First-principles data

NiIr₁₄(001) surface (space group P4₂/mnm), without spin polarization by r2SCAN => surface energy 1.56 J/m²
4H-carborundum(10-12) surface by r2SCAN+rVV10 (remark: may be polar) => surface energy 3.88 J/m²; vs experiment: SiC (phase not stated): mean surface energy 2.8 J/m² (ceramic)
HfTa₁₁Si₂₄(10-1) surface (space group C2) by r2SCAN => surface energy 2.37 J/m²
InGeSe₃(0001) surface (space group P-31m) by r2SCAN => surface energy 0.03 J/m²
CsCl-type ZrZn(210) surface by r2SCAN => surface energy 2.00 J/m²
Sc2Mn3Ir (space group C2/m), (31-1) surface by r2SCAN => surface energy 1.80 J/m²
Rh₃BSb(0001) surface (space group P6₃/m) by r2SCAN => surface energy 1.37 J/m²
Ag₁₆PbMg₇Ge₈O₃₂(112) surface (space group I-4) by r2SCAN => surface energy 0.88 J/m²
Y₃Si₅(001) surface (space group Fdd2) by r2SCAN => surface energy 1.01 J/m²
Y11Mg9Co4 (space group Cmmm), (100) surface by r2SCAN => surface energy 0.99 J/m²
Ca₃Mn₂Ir₂O₁₂(01-1) surface (space group P1) by r2SCAN => surface energy 1.05 J/m²
CuBe₂GaS₄(103) surface (space group I-4) by r2SCAN => surface energy 0.76 J/m²
CuCdGaSe₃(010) surface (space group Cm) by r2SCAN => surface energy 0.35 J/m²
Hf₂TiSi₂(221) surface (space group P4/mbm) by r2SCAN => surface energy 2.21 J/m²
Co2FeGa (space group Fm-3m), (110) surface by r2SCAN => surface energy 2.23 J/m²
monoclinic HfO2 (space group P21/c), (11-1) surface by r2SCAN => surface energy 1.26 J/m²